crystal  case  theory  remark  partial charge (Bader) on the reacting silicon at the transition state [e]  partial charge (Bader) on the reacting chlorine at the transition state [e]  partial charge (Bader) on the reacting fluorine at the transition state [e]  partial charge (Bader) on the reacting oxygen at the transition state [e]
β-Si$_{3}$N$_{4}$(0001) with Cl and NH coverages of 6.0 and 6.0 nm⁻²  etch step (*N)2(*NH)SiCl + HF(g) + H2O(g) → (*N)2(*NH)SiF + HCl(g) + H2O(g) (HF replacing Cl, with H2O as the proton's relay), lateral cell size: 1.50 nm²  r2SCAN+rVV10  charges from the smooth valence density  3.04  -0.70  -0.84  -1.30